Computed values

- Fe2CaSi2 (I4/mmm), +1% [100] uniaxial strain: LDA near-Fermi-level density of states (DOS, window half-width ≈ 0.2 eV) 0.922 states/eV per atom, spin polarisation near the Fermi level -54.38 %, largest single-site spin moment (m_max) 1.359 μ_B
- GaHf2N (P6_3/mmc): MS1 near-Fermi-level density of states (DOS, window half-width ≈ 0.2 eV) 0.281 states/eV per atom
- Au2Pt3 (P-3m1), +3% (11-20) biaxial strain: mBEEF near-Fermi-level density of states (DOS, window half-width ≈ 0.2 eV) 0.823 states/eV per atom, E_strained − E_unstrained 26.16 meV per atom, average in-plane normal stress (+ tensile, − compressive) 9.072 GPa
- CuWTi (I4mm), constrained to the TiWAl lattice: GGA-PBEsol near-Fermi-level density of states (DOS, window half-width ≈ 0.2 eV) 1.071 states/eV per atom, avg. Fermi velocity v_F 2.657 10⁵ m/s, orientationally averaged unscreened plasma frequency 4.051 eV, ħω_p,ab 4.199 eV, Drude plasma frequency for light polarized along c 3.737 eV, ρ × λ (directional average) 10.01 10⁻¹⁶ Ω m²
- V2TaHfC4 (Cmmm): WC near-Fermi-level density of states (DOS, window half-width ≈ 0.2 eV) 0.502 states/eV per atom
- Au (Fm-3m): rSCAN near-Fermi-level density of states (DOS, window half-width ≈ 0.2 eV) 0.270 states/eV per atom, avg. Fermi velocity v_F 14.27 10⁵ m/s
- TaZrTiS6 (P3m1): rVV10+SOC near-Fermi-level density of states (DOS, window half-width ≈ 0.2 eV) 0.371 states/eV per atom
- Cu4AuRh (F-43m): r²SCAN near-Fermi-level density of states (DOS, window half-width ≈ 0.2 eV) 0.395 states/eV per atom, orientationally averaged unscreened plasma frequency 5.652 eV, ρ × λ (directional average) 10.06 10⁻¹⁶ Ω m²
- Sr2Au2GeSi (P4mm), on the lattice of Sr2Rh2GeSi: GGA-PBEsol near-Fermi-level density of states (DOS, window half-width ≈ 0.2 eV) 0.460 states/eV per atom, orientationally averaged unscreened plasma frequency 3.239 eV, ħω_p,ab 3.665 eV, Drude plasma frequency for light polarized along c 2.148 eV, ρ × λ (directional average) 21.66 10⁻¹⁶ Ω m², ρλ perpendicular to the c-axis 16.72 10⁻¹⁶ Ω m²
- ZnPt3CaSr (R3m), external pressure of 10 GPa: r²SCAN near-Fermi-level density of states (DOS, window half-width ≈ 0.2 eV) 0.250 states/eV per atom
- SnAlLa2 (Amm2): HSE near-Fermi-level density of states (DOS, window half-width ≈ 0.2 eV) 0.794 states/eV per atom, avg. Fermi velocity v_F 2.883 10⁵ m/s, G_Hill 32.35 GPa, Hill-averaged Young's modulus 81.26 GPa, VRH Poisson's ratio 0.256, polycrystalline longitudinal sound velocity 4.164 km/s
- NiPtSr (Imma): SCAN near-Fermi-level density of states (DOS, window half-width ≈ 0.2 eV) 0.808 states/eV per atom
- Ir2Rh (Immm), on the lattice of Ir2Ni: BEEF-vdW near-Fermi-level density of states (DOS, window half-width ≈ 0.2 eV) 0.969 states/eV per atom, avg. Fermi velocity v_F 5.446 10⁵ m/s
- Hf3C2N (P-3m1), shear strain of +5.4% between the [0001] and [1-100] directions: GGA-PBEsol near-Fermi-level density of states (DOS, window half-width ≈ 0.2 eV) 0.162 states/eV per atom, E_strained − E_unstrained 23.40 meV per atom, stress in shear 11.74 GPa
- W6MoSn (Pm-3), on the lattice of Nb6MoSn: HSE (remark: doubtful) near-Fermi-level density of states (DOS, window half-width ≈ 0.2 eV) 0.396 states/eV per atom
- MgZr2ScN (P4/mmm), +2.4% (001) biaxial strain: MGGAC near-Fermi-level density of states (DOS, window half-width ≈ 0.2 eV) 0.475 states/eV per atom